Computed values

When a polar o-phase (Pca21) HfO$_2$ (111) film with 5 layers of metal ions and vacuum on both sides (polarization along c, 2 F⁻ adsorbed on the positive surface and 2 O replaced by F on the negative surface per 45 Å² cell) is calculated with r2SCAN+rVV10 (remark: not checked against measurements), the mean bond length in cation layer 1 (counted from the polarization's positive face) is 2.102 Å, the mean bond length in cation layer 2 (counted from the polarization's positive face) is 2.139 Å, the mean bond length in cation layer 3 (counted from the polarization's positive face) is 2.139 Å, the mean bond length in cation layer 4 (counted from the polarization's positive face) is 2.137 Å and the mean bond length in cation layer 5 (counted from the polarization's positive face) is 2.102 Å. When an unsupported 8-cation-layer Hf$_{0.5}$Zr$_{0.5}$O$_2$ ($\bar{1}$01) slab cleaved from the monoclinic P21/c phase (interleaved Hf and Zr atomic planes, adsorbate-free) is calculated with r2SCAN+rVV10 (remark: not checked against measurements), the mean bond length in cation layer 1 (counted from the surface, mean of both faces) is 2.036 Å, the mean bond length in cation layer 2 (counted from the surface, mean of both faces) is 2.132 Å, the mean bond length in cation layer 3 (counted from the surface, mean of both faces) is 2.154 Å and the mean bond length in cation layer 4 (counted from the surface, mean of both faces) is 2.132 Å. We ran r2SCAN+rVV10 on a polar o-phase (Pca21) ZrO$_2$ (011) film with 8 layers of metal ions and vacuum on both sides (polar axis ∥ c, biaxial strain ε = -3%, 1 × (OH⁻ on the +P face, H⁺ on the −P face) added per 36 Å² surface cell) (remark: not checked against measurements; it may have no barrier to the lower form; only metastable) and found that its mean bond length in cation layer 1 (counted from the polarization's positive face) is 2.076 Å, its mean bond length in cation layer 2 (counted from the polarization's positive face) is 2.118 Å, its mean bond length in cation layer 3 (counted from the polarization's positive face) is 2.133 Å, its mean bond length in cation layer 4 (counted from the polarization's positive face) is 2.130 Å, its mean bond length in cation layer 5 (counted from the polarization's positive face) is 2.155 Å and its mean bond length in cation layer 6 (counted from the polarization's positive face) is 2.162 Å.